DFT (PBE) gives orthorhombic Y2STe2 [Amm2, No. 38] a volume of 34 Å³ per atom.

PBEsol+U+D3 predicts that the (100) face of tetragonal LaCuOS (lanthanum copper oxysulfide) [P4/nmm, No. 129] (thickness t = 4.0 Å) has an ionisation energy of 4.7 eV.

PBE+D3(BJ) predicts that a sheet of Bi2Sb2Se3Te3 [Cm] (1 layer) has a cleavage energy Ecl of 0.4 J/m^2.

DFT-LDA predicts that the (11-20) face of rhombohedral Y2ScInN4 [R-3m, No. 166] (thickness t = 8.3 Å) has an ionisation energy of 3.7 eV.

DFT (PBEsol) gives the (11-20) face of rhombohedral In2Ga3P5 [R3m, No. 160] (thickness t = 4.0 Å) an ionisation energy of 5.5 eV.

DFT (PBE) gives the (11-20) surface of AuAg [R-3m] (7.3 Å film) a surface energy γ of 0.9 J/m^2.

DFT (PBEsol) gives a slab model of the (110) surface of MnCo2Si (around 8 angstroms thick, outermost cobalt swapped out for rhodium) a work function Φ of 4.8 eV.

EAM (force field) predicts that trigonal CoPdNi [P3m1, No. 156] has a K0 of 160 GPa.

DFT (PBE) predicts that orthorhombic Cs2Se3 [Cmc21, No. 36] (remark: doubtful) has a static εr of 9.

PBE+D3(BJ) gives hexagonal TaMo3S8 [P-6m2, No. 187] an electronic DOS in a window of about ±0.4 eV centered on the Fermi energy of 0.173 states/eV per atom.

revPBE gives a slab model of the (001) surface of HfNi4As2 (thickness ≈ 8 Å, indices referred to the ordered cell, Co substituted for the outermost Ni) a magnetic moment per atom of 0.4 Bohr magnetons per atom.

DFT (PBE) predicts that the (110) face of zinc-blende SiGe (film thickness: 7.9 Å, termination: H) has an ionisation energy of 4.7 eV.

r2SCAN meta-GGA gives monoclinic In2Al2Ga4As5N3 [Pm, No. 6] an average nearest-neighbor distance for gallium atoms of 2.062 Å and an average nearest-neighbor distance for aluminum atoms of 1.891 Å.

HSE06@PBE gives the (001) surface of monoclinic AlNbO4 [C2/m] (18.5 Å film) an E_vac − E_CBM of 2.9 eV.

vdW-DF-C09 predicts that a neutral V(Mo) center (next to 2 Mo, 1 Se and 5 Te) in a sheet of WMo3Se2Te6 (24-atom supercell, elemental reference states) (remark: doubtful: it includes the strain energy of another functional's geometry) has an E_f of 2.4 eV.

DFT (PBEsol) gives a slab model of the (100) surface of Cu3Si (tricopper silicide) (around 7 angstroms thick, outermost copper swapped out for zinc) a ⟨dNN⟩ of 2.490 Å, a z_max − z_min of the atomic positions of 6.039 Å and a shortest interatomic distance between a substituted site and the remainder of the film of 2.551 Å.

DFT (PBEsol) predicts that monoclinic ScAlIn2O6 [Cm, No. 8] has a directionally averaged hole effective mass (harmonic mean) of 3.280 m_e.

PET-OMat-S+D3(BJ) (machine-learned potential) predicts that a neutral V(Mo) center (site 4 of 4) in monoclinic Mo4S6TeSe [Cm, No. 8] (24-atom supercell, elemental reference states) has an E_f of 4.9 eV.

WC predicts that a neutral Al(Ni) center (9-fold site) in hexagonal YNiAl [P-62m, No. 189] (27-atom supercell, elemental reference states) (remark: doubtful: it includes the strain energy of another functional's geometry) has an E_f of 0.4 eV.

revPBE+D3(BJ) gives the (0001) surface of InC [P63/mmc] (7.5 Å film) (remark: doubtful: it includes the strain energy of another functional's geometry) a surface energy γ of 0.8 J/m^2.

PBE+D3(BJ) predicts that an ultrathin sheet of rhombohedral InGaSe2 [R3m, No. 160] (3-layer) has a cleavage energy Ecl of 0.3 J/m^2.

DFT (PBEsol) predicts that a neutral Co vacancy in CoF2 [P42/mnm] (24-atom cell, F-rich) (remark: doubtful) has an E_f of -4.5 eV.

DFT-LDA predicts that an ultrathin sheet of monoclinic MgZnCl4 [C2/m, No. 12] (1 ML) (remark: doubtful: it includes the strain energy of another functional's geometry) has a formation enthalpy of -1.7 eV atom⁻¹.

HSE06@PBE predicts that LaYTa2O8 [P2] has a computed widest band gap in the vicinity of the Fermi level of 5.863 eV and a computed HOMO-LUMO energy gap ΔEHL of 5.863 eV.